DFT results

- beta-Si3N4 [P63/m], B on Si's site next to C on N's site, charge -1, spin 1/2, on the N site with 3 Si at a mean 1.73 Å, about Cs symmetry, nucleus: Si with 4 N at 1.71 to 1.75 Å, 4.1 Å from the atom with the most spin, mean of 2 alike: hybrid DFT (HSE06) (remark: the isotropic part lacks core polarization) principal ²⁹Si hyperfine value (smallest in size) -2.02 MHz, principal ²⁹Si hyperfine value (middle in size) -2.18 MHz, principal ²⁹Si hyperfine value (largest in size) -3.45 MHz